We ran r2SCAN on the (001) surface of Rb2ZrCl2I4 (space group C2/m) (6.4 Å film) and found that its CBM depth below vacuum is 3.82 eV.